First-principles data

crystal  symmetry  case  theory  result
tetragonal B₂AsBi  P4̄m2, No. 115  -  DFT (PBE)  lattice constant a 3.632 Å; lattice constant c 5.202 Å; density 7.393 g/cm³; mean distance to the nearest neighbour 2.192 Å; mean distance from Bi to its 4 nearest neighbours 2.329 Å
AlIn5As6  Cm  (010) surface, 19.2 Å film  DFT (PBEsol)  mean distance to the nearest neighbour 2.559 Å; distance between the film's outermost nuclei 17.70 Å; shortest distance between two atoms 2.463 Å